Formula  System  Theory  Remark  Polar displacement of the metals along the armchair axis at s = 0.58 Å [Å]  Polar displacement of the metals along the armchair axis at s = 0.67 Å [Å]  Polar displacement of the metals along the armchair axis at s = 0.74 Å [Å]
Janus monolayer of SnS-type PbSnS2 with the SnS half above and the PbS half below  coherent P → −P switching at fixed lattice parameters, s the all-atom path length  r2SCAN+rVV10  not checked against measurements  -0.17  -0.22  -0.26